First-principles data

- rubidium copper gold chloride Rb₂CuAuCl₆ (I4/mmm), (1 0 0) surface plane, film 10.5 angstroms in thickness: DFT (LDA) electron affinity 5.43 eV
- Cu2CrSe4 (I-42m): r2SCAN+rVV10 lattice constant a 5.379 Å, lattice constant c 10.55 Å
- alpha-PbO2-type SnO2 (Pbcn), Ca substituting for Sn, 1 in 8: optPBE-vdW (remark: doubtful: it includes the strain energy of another functional's geometry) substitution energy 0.96 eV
- LuSBr (Pmmn), neutral V_S, 24-atom simulation cell: HSEsol theoretical widest gap near the Fermi level 2.507 eV, theoretical gap between filled and empty levels 1.195 eV
- gold zinc germanide Au₄ZnGe (Fddd), neutral V_Ge, 36-atom simulation cell: DFT-PBEsol mean outward shift of the defect site's first shell of neighbours -0.066 Å, largest shift of a host atom 0.129 Å
- lanthanum bismuth oxide La₂BiO₂ (I4/mmm), Mo_Bi, substituted fraction x = 1/5: DFT-PBEsol substitution energy 5.41 eV
- HfTaS₂Se₂ (P3m1): rVV10 density of states within about 0.4 eV of the Fermi level 0.372 states/eV per atom
- ScPbIO₆(11-20) surface (P312), film 8.1 angstroms in thickness: DFT-HSE06 electron affinity 4.72 eV
- rocksalt thulium monosulfide: DFT-PBEsol formation energy -2.26 eV per atom
- Nb₄SiBi₂ (I4/mcm): DFT-PBEsol volume 19.4 Å³ per atom
- intermetallic Sr₃Pt (P312), K_Sr, substituted fraction x = 1/18: OFR2 density of states within about 0.4 eV of the Fermi level 0.589 states/eV per atom
- SiGeS4 (P21): HSEsol electron effective mass 0.91 electron masses
- intermetallic Nb₂Pt(1 0 1) surface (I4/mcm), film 10.0 angstroms in thickness: MACE-MPA-0 (machine-learned potential) surface energy 2.02 J/m²
- Hf6VBi2 (P31m), Sn substituting for Bi, 1 in 6: DFT-PBEsol density of states within about 0.4 eV of the Fermi level 0.777 states/eV per atom
- lithium zinc phosphate (LiZnPO₄) (I-4), (1 0 0) surface plane, film 9.5 angstroms in thickness: DFT-PBEsol ionization energy 7.73 eV
- InAl₂As₂Sb (P3m1), Se_As (site 3 of 4), substituted fraction x = 1/12: DFT-HSE06 (remark: doubtful: it includes the strain energy of another functional's geometry) substitution energy 0.48 eV